DFT results

Q: What does HSEsol+SOC give for Ag5PO4Te [P4/nmm]?
A: The calculated lowest direct band-gap energy E_dir is 1.581 eV.